Simulation summary

formula  symmetry  method  calculated band-gap energy [eV]
Ta3NbRu3Co  Amm2  vdW-DF-cx  0.00